Computed values

Crystal	Symmetry	Case	Theory	Remark	Result
product complex of the gas-phase ligand exchange Ta((CH3)3CN)(N(CH3)2)3 + Al(CH3)2Cl → Ta((CH3)3CN)(N(CH3)2)2Cl + Al(N(CH3)2)(CH3)2	-	singlet	ωB97M-V//ωB97X-D3(BJ)	not checked against measurements	enthalpy at 298 K relative to the separated reactants -200.2 kJ/mol
gaseous RhO(C2H4)2(acac)	-	acac: acetylacetonate	ωB97M-V//ωB97X-D3(BJ)	the singlet is spin-contaminated, so the true gap may be twice this	energy of the singlet relative to the triplet 35.7 kJ/mol
pristine Co(0001)	-	surface Co atom (bonded to 9 Co, and to Cl and Ti of the adsorbate; 0.2 Å above the adsorbate-free surface's top heavy atom) beside the adsorbed product of the step TiCl4 → TiCl3* + Cl*, coverage 1.19 per nm²	r²SCAN on r²SCAN+rVV10 geometries	the product may have lower forms	Bader charge of Co (ground state) 0.10 e; Bader charge of Co (with the core hole, counting its charge) 0.00 e; local spin moment of Co (ground state) 1.85 μB; local spin moment of Co (with the core hole) 0.53 μB
amorphous Ga2O3	-	reaction Ga-O + H2S → Ga-SH + H-O of one molecule with one Ga-O bond, at one 1.91 Å bond picked for a low transition state, with the attacked Ga bonded to 5 O, and the leaving O to 3 Ga at angles of 120° and 121° to the bond	r²SCAN+rVV10	a learned potential made the glass; other bonds change too; rough, as the saddle's unstable mode wasn't resolved; the attacked bond doesn't fully break	zero-point correction to the transition-state energy (relative to the free gas and the empty glass) 0.10 eV
sphalerite-type CdTe	-	Os_Cd, net spin 2 μB at charge 0 and 3 μB at charge -1	DD-r²SCAN	the spin is unsure; a lower electronic state was found; such values missed their lab check	relaxation energy (charge 0, from the geometry of charge -1) 0.21 eV; Huang Rhys factor (charge 0, from the geometry of charge -1) 22; effective phonon energy (charge 0, along the 0/-1 configuration coordinate) 8 meV; relaxation energy (charge -1, from the geometry of charge 0) 0.22 eV; Huang Rhys factor (charge -1, from the geometry of charge 0) 22; effective phonon energy (charge -1, along the 0/-1 configuration coordinate) 9 meV
O vacancy near the amorphous HfO₂/amorphous Al₂O₃ interface	-	0.1 Å into the amorphous Al2O3 from interface 1, total charge 0, reaction: the O vacancy + H2 → 2 H on its cations	HISS	one path at one site in one model; the vacancy has moved by the start; more than one step, with one saddle converged; a lower spin state wasn't relaxed; not checked against measurements	forward barrier 1.04 eV
MgZnSe₂	P4̄m2	Ta_Zn, an ordered alloy	DD-RSH-CAM	spin-orbit coupling matters here, and is left out; less sure for a partly filled d or f shell; a charge may not be stable	transition level above valence band (0/-1) 3.67 eV; transition level below conduction band (0/-1) 0.08 eV
single interstitial Fe atom in a-Si₃N₄	-	charge 0, mean over cells	r²SCAN+rVV10 on r²SCAN geometries	not checked against measurements; a learned potential made the glass; charge or spin leaves the guest in some cells; the guest binds to a flaw of the glass in some cells; an electronic state is unsure; a lower path may be missing	barrier to migrate 10 Å from its lowest site 2.94 eV
Re	P63/mmc	dissolved Ca	RPBE on r²SCAN geometries	the same calculation in r2SCAN missed its lab check on differences between solutes; may not be converged with the cell's size; this route is in doubt	equilibrium activation energy of diffusion by vacancies, from its most stable site 3.85 eV
corundum (Al₂O₃)	-	Mn_Al, charge -1, spin 5/2, about C3 symmetry, nucleus: O with 3 Al at 1.80 to 1.92 Å and 1 Mn at 1.99 Å, 1.99 Å from the atom with the most spin, mean of 3 alike	PBEsol on HSE06 geometries	-	isotropic ¹⁷O hyperfine coupling a -6.27 MHz; axial ¹⁷O hyperfine coupling b (A∥ = a + 2b) -1.29 MHz; quadrupole coupling eQVzz/h of ¹⁷O 1.94 MHz; net spin on the atom (in its Voronoi cell) 0.091 electrons
amorphous In-Ga-Zn oxide (In:Ga:Zn = 5:1:3)	-	Zn atom (bonded to 4 O; 3.96 Å from the defect) at interstitial H (charge -1; as H on metal; nearest metals In at 1.8 Å, In at 1.9 Å, Zn at 2.7 Å, Zn at 3.4 Å and In at 3.4 Å)	r2SCAN	not checked against measurements; a learned potential made the glass; usually not the lowest form at this charge; includes a lasting rearrangement of the glass; without the cell's charged background, about 0.2 eV higher per unit of positive charge; with the core hole its sign may differ	initial-state Zn 1s binding-energy shift (relative to its element's mean in the defect-free film) -0.20 eV; initial-state Zn 1s binding-energy shift (relative to the same atom without the defect) -0.37 eV
low-cristobalite SiO₂(101) (single-silanol coverage: 4.9 nm⁻²)	-	band of the Si-O stretch of OH bonded to Si (mixed with the motion of the slab's own bonds; the higher in wavenumber of 2 such; 2 modes per cell) at the reacting site before the step O-HfCl3* + N2H4 → O-HfCl2(NHNH2)* + HCl (earlier: HfCl4 binds at O-H and loses Cl as HCl), 1.6 nm² cell	rev-vdW-DF2	such values missed their lab check in r2SCAN+rVV10	harmonic wavenumber (intensity-weighted mean) 958 cm-1